{"compound": "Al4GaSb5", "space_group": "I-4", "method": "DD-r²SCANH", "calculated band gap [eV]": 1.69, "observed": "Al0.8Ga0.2Sb (alloy, F-43m): band gap = 1.49 eV (300 K, cast ingot, p-type 8.6e17 to 2.8e18 cm-3, optical)"}
{"compound": "MgAg2MnO4", "space_group": "P2/m", "system": "-2.25% biaxial strain in the (001) plane, other dimensions held", "method": "N12", "largest local magnetic moment (spin contribution) [Bohr magnetons]": 2.617, "total energy per atom referenced to zero strain [meV atom⁻¹]": 12.17, "average in-plane stress (σ_xx + σ_yy)/2 (tensile > 0) [GPa]": -7.387}
{"compound": "V4FeO4", "space_group": "I4/m", "method": "PBEsol+DMFT", "largest lasting magnetic moment of any d shell in the paramagnetic regime [Bohr magnetons]": 2.015, "highest instantaneous on-site magnetic moment of the d electrons [Bohr magnetons]": 2.300}
{"compound": "Cu2MoTi5", "space_group": "I4/mmm", "method": "r2SCAN", "lattice constant a [angstrom]": 4.462, "c [angstrom]": 12.33, "density [g/cc]": 6.256, "mean distance to the closest neighbouring atom [angstrom]": 2.695}
{"compound": "AlRhU", "space_group": "P-62m", "method": "PBEsol", "DOS near E_F (about ±0.2 eV) [states/eV per atom]": 1.686, "spin polarisation near the Fermi level [%]": 50.25, "largest local magnetic moment (spin contribution) [Bohr magnetons]": 1.552, "observed": "ordered moment = 0.94 μB (ZrNiAl type, for U, polarized neutron diffraction)"}
{"compound": "B2 PtTi", "space_group": "Pm-3m", "method": "HSE12", "DOS near E_F (about ±0.2 eV) [states/eV per atom]": 0.750, "mean magnitude of the group velocity on the Fermi surface [10⁵ m/s]": 6.207}
{"compound": "GeIBr2", "space_group": "C2/m", "system": "under 2 GPa", "method": "evGW0@r²SCAN", "calculated minimum direct band gap [eV]": 4.596}
{"compound": "VPt3Zn2", "space_group": "P4/mmm", "system": "+1.6% biaxial strain in the (001) plane", "method": "PBEsol+DMFT", "largest lasting magnetic moment of any d shell in the paramagnetic regime [Bohr magnetons]": 0.599, "highest instantaneous on-site magnetic moment of the d electrons [Bohr magnetons]": 2.014, "quasiparticle mass enhancement factor m*/m_b": 1.373}